r2SCAN+rVV10 run on layered perovskite Ca₃Ti₂O₇(110) covered by trigonal GeO₂(101̄0) finished: shortest distance across = 1.75 Å